According to DFT (LDA), ScGaZnO4 (Imma) (remark: doubtful: it includes the strain energy of another functional's geometry) has an E_form of -2.65 eV/atom.

At the DFT (PBEsol) level, B₃P₂As (Imm2) shows an E_form of -0.29 eV/atom.